First-principles data

Compound; Space group; System; Functional; Remark; Result
NiSi2; Fm-3m; Ru on Si's site; DFT-r2SCAN; -; "Ru Bader charge -0.54 e; Ru site moment, m(Ru) 0 μB; Ω_rel -3.3 Å³; nearest Ru–Si separation 2.50 Å; nearest Ru–Ni separation 2.59 Å"
Ru(0001) with 1 ML of H in fcc sites; -; "surface Ru atom (bonded to 3 H and 9 Ru, and to Si of the adsorbate; 0.3 Å above the adsorbate-free surface's top heavy atom; one of 2 alike) beside reacted SiH2(NEt2)2 (turned into C8H23N2Si (with H from the slab, on Ru)), θ = 0.63 nm⁻²"; r2SCAN on r2SCAN+rVV10 geometries; other products may be lower; "Bader charge on Ru in the ground state -0.03 e; QTAIM charge of Ru in the presence of the core hole, including the hole's charge -0.31 e"